DFT results

methylated a-SiO2 (SiOCH model) with 2.8 Si-CH3 and 1.4 OH per nm², reaction OH* + AcOH → OAc* + H2O (AcOH = acetic acid), supercell area of 1.45 nm²
functional: HSE06-D3(BJ)//r2SCAN+rVV10
remark: r2SCAN+rVV10 missed its lab check on barriers; one patch of a glass that a learned potential made; the slab may have a lower form
ETS − E(separated reactants): 0.05 eV